TiTe2 in Fd-3m
functional: HSE
lowest zone-center optical phonon frequency (negative if imaginary): 71.25 cm^-1

NbMoGe2 in Imm2
functional: GGA-PBEsol
calculated Eg: 0.00 eV